Simulation summary

Within r2SCAN, tetragonal Fe₂Ru₉Cu in P4/mmm, tetragonal ((001) biaxial strain, ε = +1.5%) (remark: doubtful) is found to have a volume of 14 Å³ per atom.
Within r2SCAN, Mo3NbAl2N2 in P3m1 is found to have a reflectance at 589 nm of 51.67 %, a refractive index at 589 nm of 4.189, an extinction coefficient at 589 nm of 2.783, a refractive index at 193 nm of 1.887 and an extinction coefficient at 193 nm of 2.582.
monoclinic CaPbAl₂O₅ in Cm, monoclinic was studied in MGGAC, where its median energy of the optical transitions equals 7.933 eV.
tetragonal AmO₂ in P4₂/mnm, tetragonal was studied in PBEsol, where its net magnetic moment equals 1.7 μB per atom.
AlBN2 in P3m1 was studied in HSE06, where its mean electron effective mass equals 0.47 electron masses.
monoclinic CsTaAs₂O₈ in C2/m, monoclinic was studied in LC-ωPBE, where its calculated smallest direct gap equals 10.81 eV.
orthorhombic Ti₃TaCo₄Si₄ in Pmm2, orthorhombic (same cell size and shape as Ti₃TaCo₄Al₄) was studied in r2SCAN, where its net magnetic moment equals 0.5 μB per atom.
cubic Ag₂HfTeO₆ in Fm3̄m, cubic was studied in TASK, where its mean electron effective mass equals 0.35 electron masses.
C17H15AsO4 in P1 was studied in r²SCAN+D3(BJ), where its volume equals 9 Å³ per atom.
trigonal TiTaNbMo₆ in P312, trigonal was studied in LDA, where its density of states within about 0.2 eV of the Fermi level equals 0.715 states/eV per atom.
orthorhombic Sr₂Co₃Ag₄ in Fmmm, orthorhombic was studied in MACE-MPA-0 (machine-learned potential) (remark: not the ground state), where its lowest optical phonon at the zone centre (negative if imaginary) equals -39.63 cm⁻¹.
BaMn2Ge2 in I4/mmm (+2% biaxial strain in the (001) plane) was studied in SevenNet-l3i5 (machine-learned potential) (remark: doubtful: it relaxed to a cell whose proportions differ from the given one's by over 8%), where its volume equals 22 Å³ per atom.
tetragonal GaSnBi in I4mm, tetragonal ((100) biaxial strain, ε = +1%) was studied in HSE06, where its volume equals 26 Å³ per atom.
Within GLLB-SC, alpha-AgGaO₂ ((0001) biaxial strain, ε = +2.25%) (remark: doubtful) is found to have a hole mass (harmonic mean over directions) of 1.252 m_e.
monoclinic SnPtSSe₃ in Pm, monoclinic was studied in r²SCAN+D3(BJ), where its hole mass (harmonic mean over directions) equals 0.417 m_e, its shear modulus (Hill average) equals 25.41 GPa, its Young's modulus (Hill average) equals 63.21 GPa and its Poisson's ratio (Hill average) equals 0.244.
Within LDA, orthorhombic SrCaNi₂Al₆ in Amm2, orthorhombic (same cell size and shape as SrCaPt₂Al₆) is found to have a density of states within about 0.2 eV of the Fermi level of 0.529 states/eV per atom.
Within r2SCAN, monoclinic Ru₃Co₄Ni in Pm, monoclinic (remark: doubtful: it includes the strain energy of another functional's geometry) is found to have a formation energy of 0.2 eV per atom.
Mg2La3YO8 in Amm2 was studied in MACE-MPA-0 (machine-learned potential), where its formation energy equals -3.3 eV per atom.
Within r2SCAN, Bi2AlS4I in C2/m (+1% biaxial strain in the (001) plane) is found to have a median energy of the optical transitions of 4.261 eV, an energy relative to the unstrained cell of 1.255 meV/atom and a mean in-plane stress, positive in tension of 0.797 GPa.
Within HSE06, monoclinic La₂Sc₄Sb₂S in Cm, monoclinic is found to have a density of states within about 0.2 eV of the Fermi level of 0.648 states/eV per atom.
rhombohedral LaZrC₂ in R3̄m, rhombohedral was studied in RPA@r²SCAN, where its formation energy equals -0.2 eV per atom.
orthorhombic SnGe₃S₄ in Pmmm, orthorhombic was studied in r2SCAN, where its lattice constant a equals 3.881 Å, its lattice constant b equals 5.511 Å, its lattice constant c equals 7.797 Å, its density equals 4.628 g/cm³, its mean distance to the nearest neighbour equals 2.712 Å and its shortest distance from Sn to its first shell of neighbours equals 2.756 Å.
delafossite AgInO2 in R-3m was studied in PBEsol, where its shear modulus (Hill average) equals 31.24 GPa, its Young's modulus (Hill average) equals 86.43 GPa, its elastic constant C11 equals 169.9 GPa, its elastic constant C12 equals 73.17 GPa and its elastic constant C13 equals 90.63 GPa.
orthorhombic ScHfPt₄Si₂ in Amm2, orthorhombic was studied in r2SCAN, where its volume equals 16 Å³ per atom.
Within r2SCAN, cubic ReFeCoGe in F4̄3m, cubic is found to have a net magnetic moment of 1.0 μB per atom.
monoclinic CuPtOCl₂ in C2/c, monoclinic (same cell size and shape as PdPtOCl₂) was studied in TM (remark: doubtful: a missing or small moment may come from starting with too little spin, or none), where its density of states within about 0.2 eV of the Fermi level equals 0.597 states/eV per atom.
Within r2SCAN, orthorhombic AgTlMnTe₂ in F222, orthorhombic (1 GPa) is found to have a net magnetic moment of 0.0 μB per atom.
Within SevenNet-0 (machine-learned potential), rhombohedral Pd₃Cu₂In₂ in R3̄m, rhombohedral ((0001) biaxial strain, ε = +0.5%) is found to have a volume of 17 Å³ per atom.
triclinic Cu₂CdGeTe₄ in P1, triclinic was studied in HSE06, where its calculated band gap equals 0.0 eV.
Within r2SCAN, trigonal Pb₇Sn₂ in P3̄1m, trigonal is found to have a volume of 30 Å³ per atom.
Within MACE-MPA-0 (machine-learned potential), tetragonal NbVN in P4/nmm, tetragonal is found to have an elastic constant C44 of 71.68 GPa, a Poisson's ratio (Hill average) of 0.325, a longitudinal speed of sound in a polycrystal of 7.356 km/s, a transverse speed of sound in a polycrystal of 3.745 km/s and an elastic Debye temperature of 548.4 K.
monoclinic C₆H₂Cl₂Te₄ in P2₁/c, monoclinic was studied in rVV10, where its formation energy equals 0.3 eV per atom.